Relaxed structures from a DFT study of these cases:
- interstitial Ar in IrSi (Pnma)
- a neutral Ir vacancy in IrSi (Pnma)
- Ar trapped at a vacancy of Ir in IrSi (Pnma)
- a neutral Si vacancy in IrSi (Pnma)
- Ar trapped at a vacancy of Si in IrSi (Pnma)
- Ar migration by the interstitial mechanism in IrSi (Pnma); on the way Ar takes a site of Si and pushes that atom out

They can include metastable forms, forms that only their symmetry keeps from distorting, and reference structures, such as a clean host or a free molecule. Many lattices were held, and may come from another functional. Learned potentials proposed many of the starting structures, and made any amorphous part.

A supercell (1 Ar, 48 Ir and 48 Si atoms), relaxed in r2SCAN:
97
Lattice="0 9.7849 6.2728 0 -9.7849 6.2728 11.097 0 6.2728" pbc="T T T"
Ir 0.015 0.871 1.295
Si 0.985 -2.429 3.527
Si 0.984 0.796 3.524
Si 1.009 4.12 3.599
Ir 2.71 -4.013 4.412
Ir 2.711 2.373 4.412
Ir 2.797 -0.813 4.505
Ir 5.451 2.562 5.018
Ar 6.375 -0.824 5.598
Si 3.65 -5.699 5.862
Si 3.798 -2.472 5.881
Si 3.803 0.839 5.885
Si 9.329 0.793 5.894
Si 3.649 4.065 5.858
Si 7.292 2.513 6.589
Si 1.767 -7.337 6.694
Si 1.76 -4.024 6.659
Si 1.733 -0.816 6.688
Si 1.76 2.39 6.658
Si 1.767 5.705 6.694
Ir 5.522 -5.683 7.515
Ir -0.001 -2.481 7.527
Ir -0.001 0.848 7.528
Ir 5.522 4.049 7.514
Ir 0.041 -5.663 7.553
Ir 0.041 4.03 7.552
Ir 0.014 7.282 7.569
Ir 5.59 -2.653 7.694
Ir 5.592 1.021 7.695
Ir 2.783 -8.983 8.135
Ir 2.744 -5.64 8.147
Ir 8.372 -2.774 8.127
Ir 2.8 -2.43 8.118
Ir 2.8 0.798 8.12
Ir 8.372 1.142 8.127
Ir 2.744 4.006 8.144
Ir 8.38 4.1 8.069
Ir 2.782 7.351 8.137
Si 7.245 -0.816 8.187
Si 10.127 -0.816 8.932
Si 4.401 -7.265 8.988
Si 10.18 -4.153 9.025
Si 4.576 -0.817 8.967
Si 10.18 2.52 9.026
Si 4.4 5.63 8.988
Si 4.346 8.968 9.017
Si 4.466 -4.15 9.067
Si 4.467 2.518 9.067
Si 6.504 -8.525 9.677
Si 6.564 -5.713 9.697
Si 6.564 4.08 9.697
Si 6.503 6.889 9.675
Si 1.024 -2.399 9.765
Si 1.024 0.767 9.767
Si 1.008 4.031 9.868
Si 6.553 -2.582 9.976
Si 6.553 0.948 9.978
Ir 8.306 -0.816 10.532
Ir 8.318 -4.236 10.634
Ir 8.318 2.603 10.634
Ir 8.301 5.712 10.65
Ir 8.521 8.969 10.635
Ir 8.302 -7.344 10.65
Ir 2.723 -3.998 10.717
Ir 2.845 -0.817 10.698
Ir 2.723 2.369 10.718
Ir 5.489 -4.271 11.233
Ir 11.052 -0.815 11.246
Ir 5.489 2.639 11.233
Ir 11.075 -7.449 11.278
Ir 11.085 -4.066 11.253
Ir 0.083 -0.816 11.263
Ir 5.611 -0.818 11.295
Ir 11.085 2.431 11.253
Ir 5.45 5.589 11.29
Ir 11.075 5.818 11.278
Si 9.318 -2.501 12.032
Si 9.317 0.868 12.033
Si 9.425 -5.758 12.127
Si 3.795 -2.44 12.148
Si 3.796 0.807 12.147
Si 9.426 4.126 12.125
Si 9.328 7.36 12.167
Si 7.328 -4.239 12.79
Si 7.328 2.606 12.79
Si 1.772 -0.816 12.946
Si 7.398 -0.817 12.873
Si 7.292 5.638 12.862
Ir 5.574 -2.835 13.678
Ir 5.574 1.201 13.677
Ir 8.347 -2.703 14.253
Ir 8.347 1.07 14.254
Ir 8.38 4.052 14.341
Ir 6.609 -0.817 15.091
Si 10.079 -0.816 15.186
Si 10.135 -4.075 15.305
Si 10.135 2.442 15.305

A supercell (1 Ar, 47 Ir and 48 Si atoms), relaxed in r2SCAN:
96
Lattice="0 9.7849 6.2728 0 -9.7849 6.2728 11.097 0 6.2728" pbc="T T T"
Ar 0.622 0.821 2.125
Si 1.008 -2.501 3.444
Si 1.007 4.13 3.443
Ir 2.761 -4.04 4.401
Ir 2.724 -0.915 4.473
Ir 2.724 2.545 4.472
Si 1.061 0.815 4.927
Ir 0.003 -7.353 4.984
Ir 5.527 -0.78 4.996
Ir 5.528 2.408 4.998
Si 3.837 -5.669 5.841
Si 3.797 -2.475 5.909
Si 3.781 0.815 5.865
Si 3.798 4.103 5.909
Si 9.453 0.813 5.989
Si 1.851 -7.215 6.515
Si 1.751 -4.108 6.614
Si 1.751 5.736 6.614
Si 7.325 -0.792 6.695
Si 7.328 2.421 6.703
Si 1.777 -0.928 6.784
Si 1.776 2.558 6.782
Ir 0.046 0.815 7.396
Ir 5.563 -5.749 7.554
Ir 5.556 -2.473 7.568
Ir 5.59 0.814 7.552
Ir 5.556 4.104 7.569
Ir 2.845 -8.971 7.842
Ir 2.801 -5.713 8.097
Ir 2.792 -2.599 8.112
Ir 8.29 -2.492 8.125
Ir 2.796 0.816 8.124
Ir 8.288 4.131 8.126
Ir 2.791 4.227 8.112
Ir 2.802 7.341 8.098
Ir 8.448 0.807 8.215
Si 4.527 -7.338 9.033
Si 4.571 -4.119 9.012
Si 10.046 -4.074 9.023
Si 9.944 -0.968 9.032
Si 4.562 -0.827 8.974
Si 4.564 2.456 8.974
Si 9.935 2.596 9.026
Si 4.571 5.748 9.013
Si 4.526 8.966 9.032
Si 6.556 -8.97 9.777
Si 6.559 -5.761 9.824
Si 0.992 -2.485 9.765
Si 6.508 -2.475 9.82
Si 1.071 0.815 9.806
Si 6.573 0.814 9.817
Si 0.991 4.114 9.766
Si 6.508 4.105 9.822
Si 6.559 7.39 9.822
Ir 2.763 -0.976 10.575
Ir 2.764 2.604 10.575
Ir 8.32 -7.435 10.712
Ir 2.761 -4.117 10.674
Ir 8.281 -4.114 10.709
Ir 8.256 -0.903 10.728
Ir 8.255 2.53 10.726
Ir 8.281 5.744 10.711
Ir 8.32 9.063 10.71
Ir 11.053 -4.105 11.241
Ir 11.053 5.734 11.242
Ir 5.532 -4.133 11.263
Ir 11.007 -1.134 11.265
Ir 0.003 -0.804 11.256
Ir 5.515 -0.802 11.252
Ir 5.515 2.429 11.252
Ir 11.006 2.764 11.264
Ir 5.533 5.764 11.265
Si 3.74 0.814 11.922
Si 9.299 -5.754 12.138
Si 3.835 -2.487 12.114
Si 9.296 0.814 12.057
Si 9.3 7.383 12.138
Si 9.254 -2.524 12.203
Si 9.253 4.153 12.202
Si 1.85 -0.94 12.79
Si 7.284 -4.06 12.946
Si 7.285 5.691 12.949
Si 7.296 -0.81 12.951
Si 7.297 2.439 12.952
Ir 11.089 -5.679 13.79
Ir 11.087 -2.515 13.843
Ir 5.564 -2.408 13.826
Ir 5.535 0.814 13.839
Ir 11.086 4.143 13.844
Ir 11.091 7.308 13.79
Ir 8.32 -2.434 14.426
Ir 8.359 0.813 14.372
Ir 8.32 4.064 14.426
Si 10.105 -0.793 15.244
Si 10.104 2.422 15.245
Si 10.046 -4.081 15.297

A supercell (1 Ar, 47 Ir and 48 Si atoms), relaxed in r2SCAN:
96
Lattice="0 9.7849 6.2728 0 -9.7849 6.2728 11.097 0 6.2728" pbc="T T T"
Si 1.077 -2.524 3.58
Si 1.078 4.155 3.58
Si 1.367 0.816 3.823
Ir 2.791 -4.127 4.44
Ir 2.815 -0.986 4.431
Ir 2.815 2.617 4.431
Ir 0.014 -4.17 4.986
Ir 5.554 -0.886 4.984
Ir 0.029 -0.801 4.972
Ir 0.029 2.432 4.972
Ir 5.555 2.517 4.984
Ir 0.014 5.802 4.986
Si 3.778 0.815 5.79
Si 3.781 -5.761 5.886
Si 3.811 -2.524 5.923
Si 3.811 4.154 5.923
Si 7.308 -0.892 6.643
Si 7.308 2.523 6.643
Si 1.755 -7.335 6.699
Si 1.796 -4.092 6.666
Si 1.809 -0.844 6.684
Si 1.809 2.475 6.684
Si 1.796 5.724 6.666
Ir 5.562 -5.694 7.544
Ir 0.03 -2.439 7.533
Ir 5.503 0.815 7.544
Ir 0.03 4.07 7.534
Ir 0.028 -5.628 7.56
Ir 5.573 -2.485 7.555
Ir 5.573 4.115 7.555
Ir 0.028 7.259 7.561
Ir 8.206 0.816 7.918
Ar 10.635 0.817 7.971
Ir 2.799 -5.702 8.131
Ir 2.801 -2.488 8.138
Ir 8.328 -2.518 8.132
Ir 2.747 0.815 8.079
Ir 2.8 4.12 8.138
Ir 8.328 4.149 8.132
Ir 2.799 7.334 8.131
Ir 2.761 -8.97 8.152
Si 4.574 -7.327 9.008
Si 10.112 -4.169 9.035
Si 4.545 -4.081 9.016
Si 4.532 -0.816 8.982
Si 4.532 2.447 8.982
Si 4.545 5.712 9.016
Si 4.574 8.958 9.008
Si 10.061 -1.339 9.247
Si 10.061 2.971 9.247
Si 6.532 -5.655 9.767
Si 1.041 -2.401 9.797
Si 6.541 -2.427 9.804
Si 0.982 0.815 9.808
Si 6.519 0.816 9.763
Si 1.041 4.032 9.797
Si 6.54 4.058 9.804
Si 6.532 7.286 9.767
Si 6.578 -8.97 9.881
Ir 8.296 -7.134 10.625
Ir 8.296 8.764 10.626
Ir 8.327 -4.084 10.693
Ir 2.791 -4.027 10.713
Ir 2.763 -0.781 10.687
Ir 8.311 -0.763 10.69
Ir 2.763 2.412 10.687
Ir 8.311 2.395 10.691
Ir 8.327 5.715 10.693
Ir 5.548 -4.049 11.248
Ir 5.548 5.679 11.248
Ir 11.064 -7.329 11.286
Ir 5.549 -0.798 11.257
Ir 5.549 2.429 11.258
Si 9.117 -8.97 11.815
Si 9.327 -2.452 12.141
Si 9.327 4.083 12.141
Si 9.354 -5.688 12.181
Si 3.781 -2.393 12.159
Si 3.785 0.815 12.177
Si 9.334 0.816 12.17
Si 9.353 7.318 12.181
Si 7.311 -4.053 12.897
Si 7.31 5.683 12.898
Si 1.755 -0.819 12.972
Si 7.314 -0.813 12.969
Si 7.314 2.443 12.97
Ir 5.562 -2.46 13.817
Ir 11.086 0.814 13.824
Ir 5.558 0.815 13.851
Ir 8.337 -2.497 14.364
Ir 8.315 0.815 14.439
Ir 8.337 4.127 14.365
Si 10.112 -3.984 15.308
Si 10.074 -0.813 15.255
Si 10.074 2.444 15.255
Ir 11.064 -0.826 17.559

A supercell (1 Ar, 48 Ir and 47 Si atoms), relaxed in r2SCAN:
96
Lattice="0 9.7849 6.2728 0 -9.7849 6.2728 11.097 0 6.2728" pbc="T T T"
Ir 0.021 0.92 1.295
Si 1.012 -2.372 3.482
Si 1.016 0.8 3.525
Ar 1.3 4.069 3.568
Ir 2.759 -3.939 4.369
Ir 2.764 -0.838 4.409
Ir 2.803 2.162 4.566
Ir 5.545 -0.83 5.009
Ir 5.558 2.497 4.982
Si 3.707 4.077 5.826
Si 3.821 -2.451 5.891
Si 3.844 0.699 5.945
Si 9.307 0.808 5.882
Si 1.746 -7.366 6.573
Si 1.746 -4.048 6.573
Si 7.316 2.469 6.638
Si 1.772 -0.887 6.66
Si 7.306 -0.815 6.708
Si 1.758 2.396 6.755
Si 1.757 5.758 6.753
Ir 0.031 4.077 7.506
Ir 5.519 4.077 7.547
Ir 5.583 -5.708 7.568
Ir 0.021 -2.55 7.567
Ir 5.572 -2.522 7.577
Ir 0.003 0.663 7.593
Ir 5.585 0.82 7.569
Ir 0.003 7.489 7.593
Ir 2.835 -5.706 7.836
Ir 2.812 -8.886 8.135
Ir 2.812 -2.53 8.135
Ir 8.326 -2.461 8.123
Ir 2.794 0.708 8.112
Ir 8.334 0.867 8.126
Ir 2.754 4.078 8.143
Ir 8.311 4.078 8.103
Ir 2.794 7.443 8.111
Si 10.124 -4.046 8.946
Si 4.575 -0.851 9.005
Si 10.041 -0.749 9.022
Si 4.527 2.44 8.985
Si 10.021 2.467 9.028
Si 4.527 5.714 8.985
Si 4.574 9.004 9.004
Si 4.534 -7.318 9.053
Si 4.534 -4.098 9.053
Si 6.551 -8.951 9.832
Si 6.614 -5.708 9.796
Si 6.551 -2.465 9.832
Si 1.017 -2.433 9.798
Si 1.012 0.741 9.755
Si 6.55 0.82 9.808
Si 0.989 4.077 9.85
Si 6.535 4.077 9.789
Si 6.55 7.334 9.807
Ir 2.759 2.309 10.642
Ir 8.338 -7.371 10.674
Ir 8.338 -4.045 10.674
Ir 2.764 -0.793 10.682
Ir 8.291 -0.806 10.703
Ir 8.292 2.439 10.706
Ir 8.291 5.715 10.706
Ir 8.291 8.96 10.703
Ir 2.802 -3.796 10.838
Ir 11.087 -7.475 11.188
Ir 11.086 -3.94 11.187
Ir 5.558 -4.128 11.254
Ir 5.545 -0.801 11.282
Ir 11.064 -0.821 11.266
Ir 5.536 2.446 11.25
Ir 5.536 5.708 11.25
Ir 10.995 2.209 11.406
Ir 10.995 5.942 11.405
Si 3.784 4.077 11.97
Si 9.341 -5.708 12.057
Si 9.409 4.077 12.093
Si 9.307 -2.438 12.155
Si 3.843 -2.331 12.216
Si 3.821 0.82 12.164
Si 9.284 0.775 12.184
Si 9.285 7.378 12.183
Si 7.315 -4.099 12.91
Si 1.772 -0.744 12.934
Si 7.325 2.469 12.941
Si 7.325 5.685 12.941
Si 7.306 -0.817 12.981
Ir 11.042 -5.707 13.661
Ir 5.585 -2.451 13.841
Ir 5.572 0.891 13.85
Ir 8.335 -2.499 14.399
Ir 8.326 0.829 14.396
Ir 8.376 4.077 14.378
Si 10.124 2.414 15.218
Si 10.025 -4.098 15.303
Si 10.041 -0.883 15.296
Ir 11.064 -0.811 17.539
